Simulation summary

According to DFT-PBEsol, the amorphous phase of Co50Mo50 (melt-quenched, spin-polarised run started ferromagnetic) (remark: a learned potential made the glass) has a shortest distance from Co to the nearest Co of 2.23 Å, a shortest distance from Co to the nearest Mo of 2.22 Å and a shortest distance from Mo to the nearest Mo of 2.36 Å.
At the r2SCAN on HSE06 geometries level, the Co_i–Zn_Si complex in Si-I (charge 0, spin 1/2, about Cs symmetry, nucleus: Co with 1 Zn at 2.40 Å and 9 Si at 2.46 to 2.84 Å, part of the defect and with the most spin) (remark: not checked against measurements; the ground state is unsure; may be spin-contaminated) shows a quadrupole coupling eQVzz/h of ⁵⁹Co of 11.6 MHz.
According to G0W0@ωB97X-D3(BJ)//ωB97X-D3(BJ), gaseous Ba(OH) (name: hydroxobarium) (remark: not checked against measurements) has a binding energy of occupied level 1 (counted from the highest, with levels of like energy grouped) of 4.7 eV, a binding energy of occupied level 2 (counted from the highest, with levels of like energy grouped) of 9.9 eV, a binding energy of occupied level 3 (counted from the highest, with levels of like energy grouped) of 14.2 eV and a binding energy of occupied level 4 (counted from the highest, with levels of like energy grouped) of 27.7 eV.
At the PBE0-D3(BJ)//ωB97X-D3(BJ) level, the gas-phase dissociative electron attachment e⁻ + MoCl5(hmds) → MoCl5⁻ + hmds (hmds: bis(trimethylsilyl)amido) (remark: not checked against measurements; the double hybrid and the other functionals disagree) shows a thermochemical threshold energy at 0 K of -2.70 eV.
At the DFT-r2SCAN level, the Li_i–Si_As complex in ZB GaAs (charge 0, C3v symmetry, atom: the defect's Li, with 1 Si, 3 As and 6 Ga as neighbours) shows an on-site force constant (stiffest axis, with all other atoms held) of 3.66 eV/Å², an on-site force constant (middle axis, with all other atoms held) of 3.34 eV/Å² and an on-site force constant (softest axis, with all other atoms held) of 3.30 eV/Å².
According to DFT-r2SCAN, the V_Al–Zn_Al complex in sapphire (Al2O3) (lowest-energy structure taken separately for each charge) (remark: not checked against measurements) has a relaxation volume (charge -2, Fermi level at the valence band top) of 8.5 Å³ and a relaxation volume (charge -2, Fermi level at the conduction band bottom) of -7.4 Å³.
At the r2SCAN on HSE06 geometries level, the Os_Ti defect in rutile TiO2 in #136 (charge -1, spin 1/2, about C2h symmetry, nucleus: O with 3 Ti at 1.92 to 2.03 Å, 4.09 Å from the atom with the most spin, mean of 4 alike) shows a net spin on the atom (in its Voronoi cell) of 0.001 electrons.
At the r2SCAN+rVV10 level, the band of the skeletal bend at CH bonded to two C and N (mixed with the rock of CH3 bonded to C; Ru-N stretch of N bonded to two C and Ru; the highest in wavenumber of 3 such; one mode per cell) at the reacting site after the step SiH3(NiPr2) → SiH3* + NiPr2* on clean Ru(0001) surface (computational cell 1.0 nm² in area) (remark: not checked against measurements; the product may have lower forms) shows an infrared intensity (per cell, field normal to the surface) of 0.6 km/mol.